{"formula": "Rb₃TiF₇", "sg": "No. 127", "case": "p-type transport", "xc": "HSE06 with spin–orbit coupling", "remark": "The holes are so heavy that they may hop rather than move in bands, which the calculation assumes", "S at carrier concentration 1e+18 cm⁻³ and T = 300 K [uV/K]": 828, "S at carrier concentration 1e+19 cm⁻³ and T = 300 K [uV/K]": 630, "S at carrier concentration 1e+20 cm⁻³ and T = 300 K [uV/K]": 431, "S at carrier concentration 1e+21 cm⁻³ and T = 300 K [uV/K]": 231}